Simulation summary

When the reaction CH3CH2I* → C2H5* + I* on Ru(0001) precovered with 9.8 CO per nm² (1.02 nm² cell) is calculated with harmonic transition-state theory on optB88-vdW//rev-vdW-DF2 (remark: the same calculation in rev-vdW-DF2 missed its lab check on clean surfaces' barriers), the log10 k_fwd (s⁻¹) at 200 °C is 5.3, the log10 k_fwd (s⁻¹) at 300 °C is 6.6, the log10 k_fwd (s⁻¹) at 400 °C is 7.5 and the log10 of the reverse rate constant in s⁻¹ at 300 °C, per site at unit coverages is 2.0.
When CH_ad → Cad + H_ad on Al/Ru-terminated RuAl(110) is calculated with harmonic transition-state theory on optB88-vdW//rev-vdW-DF2 (remark: the same calculation in rev-vdW-DF2 missed its lab check on barriers), the log10 k_fwd (s⁻¹) at 200 °C is 3.8, the log10 k_fwd (s⁻¹) at 300 °C is 5.5, the log10 k_fwd (s⁻¹) at 400 °C is 6.6 and the log10 of the reverse rate constant in s⁻¹ at 300 °C, per site at unit coverages is 4.7.
We ran harmonic transition-state theory on rev-vdW-DF2 on the bond-breaking step HCOOH* → HCOO* + H* on chlorine-precovered rhodium (211), 5.6 Cl nm⁻² (1.07 nm² of surface per periodic cell) (remark: this method missed its lab check on clean surfaces' barriers) and found that its log10 k_fwd (s⁻¹) at 200 °C is 8.9, its log10 k_fwd (s⁻¹) at 300 °C is 9.6, its log10 k_fwd (s⁻¹) at 400 °C is 10.1 and its log10 of the reverse rate constant in s⁻¹ at 300 °C, per site at unit coverages is 8.1.
When CHCHCCH* → CHCCHC* + H* on Ir(100) is calculated with harmonic transition-state theory on rev-vdW-DF2 (remark: this method missed its lab check on barriers), the log10 k_fwd (s⁻¹) at 200 °C is 5.4, the log10 k_fwd (s⁻¹) at 300 °C is 6.8, the log10 k_fwd (s⁻¹) at 400 °C is 7.7 and the log10 of the reverse rate constant in s⁻¹ at 300 °C, per site at unit coverages is 7.0.
When the reaction SiI3OCH(CH2N(CH3)2)(CH3)* → SiI2OCH(CH2N(CH3)2)(CH3)* + I* on Ni/Si-terminated NiSi(010) (axes b < a < c) is calculated with harmonic transition-state theory on r2SCAN+rVV10//rev-vdW-DF2 (remark: the same calculation in rev-vdW-DF2 missed its lab check on barriers; the surface itself rearranges; it probably has a faster way to split), the log10 k_fwd (s⁻¹) at 200 °C is 9.5, the log10 k_fwd (s⁻¹) at 300 °C is 10.1, the log10 k_fwd (s⁻¹) at 400 °C is 10.5 and the log10 of the reverse rate constant in s⁻¹ at 300 °C, per site at unit coverages is -7.1.
We ran harmonic transition-state theory on r2SCAN+rVV10//rev-vdW-DF2 on the reaction Al(C2H5)(dmap)* → Al(dmap)* + C2H5* on Al/Cu-terminated η2-CuAl(001) (axes b < c < a) (dmap: 1-dimethylamino-2-propoxide) (remark: the same calculation in rev-vdW-DF2 missed its lab check on barriers) and found that its log10 k_fwd (s⁻¹) at 200 °C is 4.0, its log10 k_fwd (s⁻¹) at 300 °C is 5.5, its log10 k_fwd (s⁻¹) at 400 °C is 6.5 and its log10 of the reverse rate constant in s⁻¹ at 300 °C, per site at unit coverages is 3.9.
We ran harmonic transition-state theory on rev-vdW-DF2 on the bond-breaking step HCHO* → HCO* + H* on fluorine-precovered molybdenum (110), 10.7 F nm⁻² (1.12 nm² of surface per periodic cell) (remark: this method missed its lab check on clean surfaces' barriers; the layer rearranges into a higher form than its reference, and a lower one may exist; the layer has a lower arrangement that the search missed) and found that its log10 k_fwd (s⁻¹) at 200 °C is 9.6, its log10 k_fwd (s⁻¹) at 300 °C is 10.3, its log10 k_fwd (s⁻¹) at 400 °C is 10.7 and its log10 of the reverse rate constant in s⁻¹ at 300 °C, per site at unit coverages is 5.3.